DFT results

At the PBE0-D3(BJ)//ωB97X-D3(BJ) level, the gas-phase dissociation nOctSH → CH3CH2CH2CH2CH2CH2CH2CHSH + H (parent molecule: 1-octanethiol) (remark: not checked against measurements) shows a bond dissociation energy at 0 K of 3.79 eV.
At the HSE06 on r2SCAN geometries level, Be on In's site at the In core of the 90° Shockley partial in InP in F-43m (Burgers vector 1/6⟨112⟩, line along ⟨110⟩, glide plane (111), core structure: glide set, with the double-period reconstruction, one defect per 16.7 Å of line) (remark: not checked against measurements; includes the potential of a charged line, which depends on the cell) shows a transition level above the bulk valence band (+1/-1, at the core) of 1.31 eV.
According to scalar-relativistic Hartree-Fock, an isolated pair of neutral Mg and Ge atoms (lowest electronic state found, relative to the separate atoms) (remark: not checked against measurements) has an interaction energy (1.1 Å apart) of 43.27 eV, an interaction energy (1.2 Å apart) of 30.27 eV, an interaction energy (1.3 Å apart) of 21.76 eV, an interaction energy (1.4 Å apart) of 15.92 eV, an interaction energy (1.5 Å apart) of 11.51 eV and an interaction energy (1.6 Å apart) of 8.114 eV.
According to optB88-vdW//rev-vdW-DF2, Mo(NH2)I adsorbed on Mo/N-terminated β-Mo2N(001) (remark: the same calculation in rev-vdW-DF2 missed its lab check; the program warned about an electronic state) has a formation energy (against Mo(s), HI(g), NH3(g) and H2(g)) of -2.50 eV.